Calculated properties

HSE06 hybrid DFT gives a Zn substitutional paired with an interstitial Cr atom (Zn$_{\mathrm{Si}}$–Cr$_{\mathrm{i}}$) in silicon-I (charge 0, spin 2, about Cs symmetry, nucleus: Zn with 4 Si at 2.28 to 2.53 Å and 1 Cr at 2.45 Å, part of the defect, 2.45 Å from the atom with the most spin) a zinc-67 nuclear quadrupole coupling constant (NQCC) of -37.8 MHz, a nuclear quadrupole coupling asymmetry η of 0.77, a spin density integrated over the atom's Voronoi cell of -0.037 electrons, a N$_{s}$↑ − N$_{s}$↓ in the atom's PAW sphere of -0.003 electrons, a site-projected net spin of p character (PAW sphere) of -0.027 electrons and a d-projected spin magnetization within the atom's PAW sphere of 0.005 electrons.

HISS predicts that substitutional gallium (Ga_Si) near the interface in an amorphous SiO$_{2}$-on-InGaZnO$_{4}$ stack, both layers amorphous (0.1 Å into the amorphous SiO2 from interface 1, at a site bonded to 4 O, Fermi level at the VBM of amorphous InGaZnO4, against α-Ga and Si) (remark: one site in one model; not converged with the cell's size; a hybrid's energy for a metal is a doubtful reference; not checked against measurements) has a formation energy, charge state +1 of 4.87 eV.